crystal & space group & system & method & remark & result \\
\hline
KLaRu2O6 & P4/mmm, No. 123 & - & GGA-PBE & doubtful & largest spin moment on one atom 0.281 μB \\
CaCu2Si2 & I4/mmm, No. 139 & - & GGA-PBEsol & - & density of states within about 0.2 eV of the Fermi level 0.301 states/eV per atom; Drude plasma energy (mean over directions) 5.907 eV; Drude plasma energy (in the basal plane) 5.512 eV; Drude plasma energy (along c) 6.627 eV; resistivity times mean free path, ρλ (mean over directions) 12.09 10⁻¹⁶ Ω m²; resistivity times mean free path, ρλ (in the basal plane) 13.87 10⁻¹⁶ Ω m² \\
PbGe & P63mc, No. 186 & - & GGA-PBEsol & - & density of states within about 0.2 eV of the Fermi level 0.150 states/eV per atom; mean Fermi velocity 4.169 10⁵ m/s; energy relative to the I-4m2 structure 35.95 meV/atom \\
GeSb2Se4 & - & ultrathin sheet, +1.5% biaxial strain in its plane & PBE+SOC & doubtful & work function 4.9 eV \\